At the r²SCAN level, diffusion of Ca through the fcc Rh lattice (remark: this method missed its lab check) shows a relative stability of substitutional Ca (energy above the lowest-energy Ca state there) of 0.00 eV and a relative energy of the substitutional Ca–vacancy pair on Rh sites, referenced to the most stable Ca state there of 1.36 eV.